With DD-PBE0 on HSE06 geometries, we obtain for a N_O-Naᵢ pair in α-quartz SiO₂ (space group P3₂21) (spin-1/2 center with charge +1 and roughly C1 symmetry) a net spin on all the N atoms of 0.90 electrons, a net spin on all the Na atoms of 0.00 electrons, a net spin on all the O atoms of 0.09 electrons and a net spin on all the Si atoms of 0.01 electrons.

With r2SCAN on HSE06 geometries, we obtain for N on O's site next to N on O's site in rutile SnO2 (space group P42/mnm) (charge +1, spin 1/2, about C1 symmetry) (remark: this charge is never the stable one) a net spin on all the N atoms of 0.83 electrons, a net spin on all the O atoms of 0.12 electrons and a net spin on all the Sn atoms of 0.04 electrons.

Calculations on N on O's site next to N on O's site in anatase TiO2 (space group I41/amd) (charge +1, spin 1/2, about Cs symmetry) with PBEsol on HSE06 geometries (remark: this charge is never the stable one) yield a net spin on all the N atoms of 0.55 electrons, a net spin on all the O atoms of 0.09 electrons and a net spin on all the Ti atoms of 0.36 electrons.

With r2SCAN on HSE06 geometries, we obtain for a N_O-Y_Zr pair in monoclinic ZrO₂ (space group P2₁/c) (+3 charge state, spin-1/2, at the O site with 3 Zr neighbors at an average distance of 2.09 Å, near-C1 symmetry) a net spin on all the N atoms of 0.63 electrons, a net spin on all the O atoms of 0.35 electrons, a net spin on all the Y atoms of 0.00 electrons and a net spin on all the Zr atoms of 0.02 electrons.